Computed values

| compound | symmetry | system | method | remark | result |
|---|---|---|---|---|---|
| AgBiSiSe₄ | I-4, no. 82 | - | r²SCAN | - | calculated band-gap energy 1.1 eV |
| MgCu₂SiSSe₃ | Cm, no. 8 | - | WC | - | electron band mass 0.15 m0 |
| W2VSe4Te2 | P3m1 | -1% biaxial strain in the (0001) plane | rVV10 | - | out-of-plane strain ε_⊥ for the (0001) orientation 0.477 % |
| ZrIn₃ | I4/mmm, no. 139 | - | LDA (VWN) | - | DOS within ~0.2 eV of E_F 0.368 states/eV per atom; Fermi-surface average of v_F 6.192 10⁵ m/s |
| CrAu5 | Cmmm | -3.6% uniaxial strain along [010] | r²SCAN | - | DOS within ~0.2 eV of E_F 0.306 states/eV per atom; spin polarization near the Fermi level -5.85 %; largest local spin magnetic moment μ_spin 3.894 μ_B |
| Ru₄Ir₃RhCo₂ | C2, no. 5 | - | r²SCAN | doubtful: it includes the strain energy of another functional's geometry | formation enthalpy 0.1 eV atom⁻¹ |
| Ti2SnSe6 | P-31m | at 1 GPa | HLE17 | - | DOS within ~0.2 eV of E_F 0.245 states/eV per atom |
| CuScSe₂ | P3m1, no. 156 | - | r²SCAN | - | direction-averaged hole mass m_h (harmonic mean) 0.405 m0; polycrystalline shear modulus in the Voigt-Reuss-Hill approximation 31.53 GPa; aggregate Young's modulus Y (VRH) 83.11 GPa; elastic stiffness coefficient c11 128.7 GPa; elastic stiffness coefficient c12 53.85 GPa |
| Mn2Cl2BrI | R3m | - | rev-vdW-DF2 | - | volume per atom 26 Å^3/atom |
| Sr2Au3AlGa4 | P-4m2 | - | r²SCAN | - | volume per atom 21 Å^3/atom |
| Sc2Au2Zn3 | C2/m | -2.4% biaxial strain in the (100) plane | r²SCAN | - | longest Zn bond length in the first coordination shell 2.674 Å; out-of-plane strain ε_⊥ for the (100) orientation 2.920 % |
| Ag₇Cu | I4/mmm, no. 139 | - | r²SCAN | - | polycrystalline shear modulus in the Voigt-Reuss-Hill approximation 30.28 GPa; aggregate Young's modulus Y (VRH) 83.07 GPa; elastic stiffness coefficient c11 128.5 GPa; elastic stiffness coefficient c12 96.73 GPa; elastic stiffness coefficient c13 96.93 GPa; elastic stiffness coefficient c33 131.6 GPa |